Calculated properties

With r2SCAN meta-GGA, we obtain for MgMnB24C4 [Imm2] a bulk modulus K of 236 GPa.
With r2SCAN meta-GGA, we obtain for CaLa2Si2S2 [R-3m] a bulk modulus K of 73 GPa.
With DFT-LDA, we obtain for ThNiZn12 [Fm-3c] a bulk modulus K of 124 GPa.
Calculations on KSrSbO3 [P213] with r2SCAN meta-GGA yield a bulk modulus K of 30 GPa.
With r2SCAN meta-GGA, we obtain for HfTaSb [Pnma] a bulk modulus K of 155 GPa.
Calculations on Ba4PtP2 [I-42d] with r2SCAN+rVV10 yield a bulk modulus K of 37 GPa.
Calculations on barium tetraborate [Pmn2_1] with r2SCAN meta-GGA yield a bulk modulus K of 169 GPa.
With r2SCAN meta-GGA, we obtain for Ba3Lu4O9 [R32] a bulk modulus K of 118 GPa.
With r2SCAN meta-GGA, we obtain for Ho6WN6F6 [R-3] a bulk modulus K of 98 GPa.
With r2SCAN meta-GGA, we obtain for ScAlF6 [R-3] a bulk modulus K of 22 GPa.
With r2SCAN meta-GGA, we obtain for ScHfN2 [P4/nmm] a bulk modulus K of 248 GPa.
Calculations on Hf2SiN4 [Fd-3m] with r2SCAN meta-GGA yield a bulk modulus K of 251 GPa.
Calculations on BaRu4B4 [P4_2/n] with r2SCAN meta-GGA yield a bulk modulus K of 209 GPa.
Calculations on Re3CN [P6_3mc] with r2SCAN meta-GGA yield a bulk modulus K of 409 GPa.
Calculations on CaV2O4 [P2_1/c] with r2SCAN+U yield a bulk modulus K of 183 GPa.
Calculations on LiAl3B8 [P6/mmm] with r2SCAN meta-GGA yield a bulk modulus K of 161 GPa.